{"formula": "ordered ZnTe0.25Se0.5S0.25", "sg": "I-42m", "case": "CB electrons", "xc": "HSE06+SOC", "Seebeck coefficient at 300 K (doping 1e+18 per cm³) [μV/K]": -250, "Seebeck coefficient at 300 K (doping 1e+19 per cm³) [μV/K]": -91, "Seebeck coefficient at 300 K (doping 1e+20 per cm³) [μV/K]": -24}
{"formula": "Ag2PdF6", "sg": "P42/mnm", "case": "holes", "xc": "r2SCAN+SOC", "remark": "The undoped crystal's own electrons and holes change the coefficient by 10 μV/K or more up to 10¹⁸ per cm³ at 600 K and up to 10²⁰ at 900 K, and the second set's often at heavier doping and lower temperature too. Those values, of which some even have their sign reversed, hang on the gap, and on giving electrons and holes the same relaxation time. r2SCAN usually makes a gap too narrow. HSE06 gives these bands a gap of 1.92 eV; The holes are so heavy that they may hop rather than move in bands, which the calculation assumes", "Seebeck coefficient at 300 K (doping 1e+18 per cm³) [μV/K]": 790, "Seebeck coefficient at 300 K (doping 1e+19 per cm³) [μV/K]": 592, "Seebeck coefficient at 300 K (doping 1e+20 per cm³) [μV/K]": 394, "Seebeck coefficient at 300 K (doping 1e+21 per cm³) [μV/K]": 202}
{"formula": "CuPt-ordered Ga0.5Al0.5As", "case": "p-type conduction", "xc": "HSE06+SOC", "Seebeck coefficient at 300 K (doping 1e+18 per cm³) [μV/K]": 455, "Seebeck coefficient at 300 K (doping 1e+19 per cm³) [μV/K]": 264, "Seebeck coefficient at 300 K (doping 1e+20 per cm³) [μV/K]": 111, "Seebeck coefficient at 300 K (doping 1e+21 per cm³) [μV/K]": 42}
{"formula": "NaAlO2", "sg": "Pna2_1", "case": "p-type conduction", "xc": "r2SCAN+SOC", "Seebeck coefficient at 300 K (doping 1e+18 per cm³) [μV/K]": 769, "Seebeck coefficient at 300 K (doping 1e+19 per cm³) [μV/K]": 571, "Seebeck coefficient at 300 K (doping 1e+20 per cm³) [μV/K]": 374, "Seebeck coefficient at 300 K (doping 1e+21 per cm³) [μV/K]": 184}